Calculated properties

MN15-L run on SrPdF6 (space group R-3m), S(F) defect, site fraction 1/24 finished: net spin magnetization integrated over the cell = 1 μ_B, largest atomic spin magnetic moment = 0.654 μ_B
v2-sregTM run on ordered Cs1.5Rb0.5S (space group P-4m2), V(Cs) (q = 0) defect (site 3 of 3), supercell of 24 atoms finished: net spin magnetization integrated over the cell = 1.007 μ_B, largest atomic spin magnetic moment = 0.082 μ_B